Simulation summary

Formula, Space group, Case, Method, Remark, Bader charge of F [e], Bader volume of F [Å³]
ruthenia (RuO2), P42/mnm, "diffusion of interstitial F, at the highest saddle for diffusion in three dimensions, F next to 3 Ru and 4 O, host O displaced off the lattice sites", r2SCAN, "run without spin, though r2SCAN would give the crystal moments", -0.66, 9.4